ilmenite-type ZnTiO3 | MS2 (remark: doubtful: it includes the strain energy of another functional's geometry) | formation energy per atom: -2.43 eV atom⁻¹; vs observed: formation enthalpy = -309.1 kcal/mol (298 K)
Cu2CaSiSe4 [I-42m] | SCAN (remark: doubtful: it includes the strain energy of another functional's geometry) | formation energy per atom: -0.76 eV atom⁻¹